Computed values

Task: estimate the LAK on r2SCAN geometries result for an H on metal at an O vacancy holding one H (charge +1) in a-In-Zn-O (cation ratio In:Zn = 1:1) (remark: such values missed their lab check, which had only other elements; a learned potential made the glass; some sites aren't minima in HSE06; some sites include a lasting rearrangement of the glass).
Answer: average absolute quadrupolar coupling constant C_Q of H-2, 6 sites bonded to 1 In and 1 Zn 0.049 MHz and average absolute quadrupolar coupling constant C_Q of H-2, 3 sites bonded to 1 In and 2 Zn 0.042 MHz

Task: estimate the LAK on r2SCAN geometries result for a hydroxyl's H at interstitial H (charge -1; with two electrons trapped on metals) in a-Ga-Zn-O (cation ratio Ga:Zn = 1:1) (remark: such values missed their lab check, which had only other elements; a learned potential made the glass; some sites may ionize in a larger cell; most sites include a lasting rearrangement of the glass).
Answer: ²H nuclear quadrupole coupling constant C_Q (mean absolute value, 33 sites) 0.232 MHz, smallest absolute ²H quadrupole coupling constant C_Q among 33 sites 0.103 MHz, maximum magnitude of the ²H quadrupolar coupling constant C_Q over 33 sites 0.315 MHz, ²H C_Q magnitude std. dev. (1σ, 33 sites) 0.052 MHz, ²H quadrupole coupling e²qQ/h (C_Q), average magnitude over the 12 sites with the H-bearing O bonded to 1 Ga and 1 Zn 0.239 MHz and ²H quadrupole coupling e²qQ/h (C_Q), average magnitude over the 8 sites with the H-bearing O bonded to 1 Ga and 2 Zn 0.211 MHz

Q: What does LAK on r2SCAN geometries give for an H on metal at an O vacancy holding two H (charge 0) in a-Ga-Zn-O (cation ratio Ga:Zn = 1:5) (remark: such values missed their lab check, which had only other elements; a learned potential made the glass; most sites include a lasting rearrangement of the glass)?
A: The ²H nuclear quadrupole coupling constant C_Q (mean absolute value, 16 sites) is 0.063 MHz, the smallest absolute ²H quadrupole coupling constant C_Q among 16 sites is 0.040 MHz, the maximum magnitude of the ²H quadrupolar coupling constant C_Q over 16 sites is 0.094 MHz, the ²H C_Q magnitude std. dev. (1σ, 16 sites) is 0.016 MHz, the average absolute quadrupolar coupling constant C_Q of H-2, 6 sites bonded to 1 Ga and 1 Zn is 0.070 MHz and the mean ²H abs(C_Q), 6 sites bonded to 2 Zn is 0.065 MHz.

Q: What does r2SCAN give for an H on metal at interstitial H (charge -1) in a-InGaZnO (In:Ga:Zn = 2:1:2) (remark: such values missed their lab check, which had only other elements; a learned potential made the glass; some sites aren't minima in HSE06; some sites include a lasting rearrangement of the glass; most sites probably have a lower form)?
A: The average absolute quadrupolar coupling constant C_Q of H-2, 8 sites bonded to 1 In and 1 Zn is 0.053 MHz and the mean ²H abs(C_Q), 5 sites bonded to 2 Zn is 0.057 MHz.

Q: What does LAK on r2SCAN geometries give for a hydroxyl's H at an O vacancy holding two H (charge +2) in amorphous In2O3 (remark: such values missed their lab check, which had only other elements; a learned potential made the glass)?
A: The ²H nuclear quadrupole coupling constant C_Q (mean absolute value, 7 sites) is 0.258 MHz, the smallest absolute ²H quadrupole coupling constant C_Q among 7 sites is 0.219 MHz, the maximum magnitude of the ²H quadrupolar coupling constant C_Q over 7 sites is 0.289 MHz and the ²H C_Q magnitude std. dev. (1σ, 7 sites) is 0.026 MHz.

Task: estimate the r2SCAN result for a hydroxyl's H at interstitial H (charge +1) in a-InGaZnO (In:Ga:Zn = 4:1:1) (remark: such values missed their lab check, which had only other elements; a learned potential made the glass; some sites aren't minima in HSE06; some sites include a lasting rearrangement of the glass).
Answer: ²H quadrupole coupling e²qQ/h (C_Q), average magnitude over the 6 sites with the H-bearing O bonded to 2 In and 1 Zn 0.217 MHz and mean absolute value of C_Q(H-2) over the 11 sites where its O neighbour is bonded to 3 In 0.246 MHz

Q: What does HSE06 on r2SCAN geometries give for an H on metal at an O vacancy holding one H (charge -1; with two electrons trapped on metals) in a-InGaZnO4 (cooling rate 270 K/ps) (remark: such values missed their lab check, which had only other elements; a learned potential made the glass; most sites may ionize in a larger cell; some sites aren't minima in HSE06; some sites include a lasting rearrangement of the glass; most sites are probably less stable than at charge +1)?
A: The ²H nuclear quadrupole coupling constant C_Q (mean absolute value, 26 sites) is 0.069 MHz, the smallest absolute ²H quadrupole coupling constant C_Q among 26 sites is 0.040 MHz, the maximum magnitude of the ²H quadrupolar coupling constant C_Q over 26 sites is 0.103 MHz, the ²H C_Q magnitude std. dev. (1σ, 26 sites) is 0.018 MHz and the average absolute quadrupolar coupling constant C_Q of H-2, 4 sites bonded to 1 Ga and 1 Zn is 0.071 MHz.